At the PBE+D3(BJ) level, a freestanding sheet of monoclinic SnPtSe<sub>4</sub> [No. 12] (N = 2 layers) shows a calculated smallest direct gap of 0.715 eV.
According to PBE, a neutral bromine interstitial in trigonal KInBr<sub>2</sub> [No. 164] (simulation box of 36 atoms) has a net magnetic moment of the simulation cell (spin only) of 1 μ_B and a maximum site-projected spin moment of 0.080 μ_B.
According to PBE, a sheet of Sn5S7Se3 (remark: doubtful) has an electron affinity of 5.3 eV.
At the HSE06@PBE level, the (11-20) face of rhombohedral ordered Cd<sub>0.5</sub>Zn<sub>0.5</sub>Te [No. 160] (4.5 Å slab) shows a calculated VBM–CBM gap of 2.8 eV.
At the PBEsol level, the (311) face of body-centered cubic vanadium metal (6.8 Å slab) shows a density of states within about 0.2 eV of the Fermi energy of 1.554 states/eV per atom.
According to PBEsol, a neutral Cu vacancy in hcp Cu [P63/mmc] (under +2% of biaxial strain in the (0001) plane, 36-atom cell) has a mean radial shift ⟨Δr⟩ of the defect's first neighbours (negative if inward) of -0.023 Å and a maximum host-atom displacement of 0.028 Å.
At the r²SCAN+rVV10 level, a freestanding sheet of monoclinic ordered W<sub>0.5</sub>Mo<sub>0.5</sub>Te<sub>2</sub> [No. 8] (N = 2 layers) shows a calculated VBM–CBM gap of 1.1 eV.
According to GFN1-xTB (tight binding), monoclinic ordered Ge<sub>0.5</sub>Si<sub>2.5</sub>N<sub>4</sub> [No. 6] has a calculated largest gap near E<sub>F</sub> of 3.914 eV and a calculated electronic gap between occupied and empty levels of 3.914 eV.
At the PET-MAD-S 1.6 (machine-learned potential) level, orthorhombic ordered Hf<sub>0.5</sub>Zr<sub>0.5</sub>S<sub>2</sub> [No. 74] shows a volume per atom of 24 Å^3/atom.
According to PBE, the (11-20) face of rhombohedral InPbTe<sub>2</sub> [No. 166] (6.8 Å slab) has an avg. NN distance r<sub>NN</sub> of 3.092 Å, a geometric slab thickness excluding atomic radii of 4.370 Å and a shortest interatomic distance of 3.011 Å.
According to LAK, a zinc-for-scandium substitution in a sheet of BiScSTe<sub>2</sub> (x_Zn = 25%) (remark: doubtful) has a work function φ of 5.9 eV.
According to r2SCAN, the (100) face of tetragonal ordered Al<sub>0.75</sub>In<sub>0.25</sub> [No. 139] (10.5 Å slab) has a density of states within about 0.2 eV of the Fermi energy of 0.435 states/eV per atom.
According to PET-OMAD-S (machine-learned potential), a neutral zirconium monovacancy (next to 2 C and 4 N) in tetragonal Zr<sub>2</sub>CN [No. 123] (32 atoms per supercell, pure elements as reference) has an E<sub>form</sub> of 5.4 eV.
At the PBEsol level, tetragonal Li<sub>2</sub>RhGa [No. 119] ((001) biaxial strain, ε<sub>∥</sub> = -3%) shows a lattice constant a of 4.057 Å and a lattice parameter c of 6.180 Å.
According to PBE, monoclinic CdGeS<sub>2</sub> [No. 6] (remark: doubtful) has a density of states within about 0.4 eV of the Fermi energy of 0.092 states/eV per atom.
According to r²SCAN+D3(BJ), orthorhombic ordered AlAs<sub>0.5</sub>P<sub>0.5</sub> [No. 26] (remark: doubtful: it includes the strain energy of another functional's geometry) has an E<sub>mix</sub> (ref. AlAs and AlP, both P63mc) of 3.947 meV per atom.
As measured, AgCl (Fm-3m) has an ionisation energy of 6 eV (photoemission threshold). At the PW91 level, the (001) surface of rock-salt AgCl [Fm-3m] (5.4 Å film) shows a valence band maximum below the vacuum level of 6.0 eV.
At the LDA level, the (010) face of orthorhombic CoCuAl<sub>2</sub> [No. 65] (14.0 Å slab) shows a density of states within about 0.2 eV of the Fermi energy of 0.709 states/eV per atom.
At the PBE level, the (100) face of tetragonal YAgTe<sub>2</sub> [No. 113] (13.8 Å slab) shows a calculated VBM–CBM gap of 0.9 eV.
According to PBEsol, the (100) surface of WTiO4 [Imm2] (6.0 Å film) has an electron affinity of 4.0 eV.
According to PET-OMAD-S (machine-learned potential), a freestanding sheet of Ti<sub>2</sub>WSSe<sub>5</sub> has an alloy formation energy referenced to the corresponding Ti<sub>3</sub>SSe<sub>5</sub> and W<sub>3</sub>SSe<sub>5</sub> sheets of 23.98 meV per atom.
At the r2SCAN level, the (100) face of orthorhombic ZrTiPt<sub>2</sub>Si<sub>2</sub> [No. 31] (7.7 Å slab) shows an avg. NN distance r<sub>NN</sub> of 2.488 Å, a geometric slab thickness excluding atomic radii of 6.130 Å and a shortest interatomic distance of 2.339 Å.
According to PBE+D3(BJ), a cadmium-for-indium substitution (site 2 of 3) in trigonal ordered In<sub>0.75</sub>Ga<sub>0.25</sub>Te [No. 156] (x_Cd = 8.33%) (remark: doubtful) has a net magnetic moment of the simulation cell (spin only) of 0.388 μ_B and a maximum site-projected spin moment of 0.013 μ_B.
According to SevenNet-l3i5 (machine-learned potential), a neutral H interstitial in GeC [Imm2] (30-atom cell, Ge-rich) has an E<sub>form</sub> of 0.0 eV.
At the PBEsol level, a hafnium-for-titanium substitution in FeB-type titanium monoboride (x_Hf = 6.25%) shows a lattice constant a of 6.092 Å, a b-axis lattice constant of 3.046 Å, a lattice parameter c of 4.552 Å, an average distance from the dopant site to its 7 nearest neighbors of 2.420 Å and a ΔV<sub>atom</sub>/V<sub>atom</sub> of 1.505 %.
According to PET-OMat-S (machine-learned potential), rhombohedral In<sub>4</sub>GaAs<sub>2</sub>Sb<sub>3</sub> [No. 160] has a ΔE<sub>f</sub> of -0.1 eV per atom.
At the HSE03 level, a (110) film of CuZnO2 (about 8 Å thick ({110} on the underlying tetragonal axes), with Ge for the outermost Cu) shows a valence band maximum below the vacuum level of 6.1 eV.
At the optB88-vdW level, a freestanding sheet of NbMoO<sub>4</sub> shows a calculated VBM–CBM gap of 0.0 eV.
At the r²SCAN+SOC level, a neutral arsenic monovacancy (site 1 of 3) in monoclinic Al<sub>5</sub>GaNP<sub>2</sub>As<sub>3</sub> [No. 8] (36 atoms per supercell, pure elements as reference) (remark: doubtful: it includes the strain energy of another functional's geometry) shows an E<sub>form</sub> of 3.0 eV.
According to PBEsol, orthorhombic NaAuCu<sub>2</sub>Hg<sub>2</sub>I<sub>8</sub> [No. 22] has a hole effective mass m<sub>h</sub>* harmonically averaged over directions of 0.480 m_0.
Measurements on GaAs (F-43m) find a formation enthalpy of -17.7 kcal/mol, or -0.384 eV/atom (298 K). At the PBEsol level, gallium monoarsenide shows a ΔE<sub>f</sub> of -0.3 eV per atom.
At the rev-vdW-DF2 level, a sheet of FeSe [P4/nmm] (1 layer) (remark: doubtful) shows an avg. NN distance r<sub>NN</sub> of 2.300 Å, a geometric thickness (center to center of the outermost atoms) of 2.816 Å and a lattice constant a of 3.636 Å.